Computed values

zincblende GeSi, indium-for-silicon substitution, ordered model, q = -1; hybrid DFT (HSE06); interatomic separation r(In-Ge) for the 4 Ge atoms closest to In 2.54 Å; k_stretch(In–Ge) for the 4 nearest Ge atoms 7.8 eV/Å²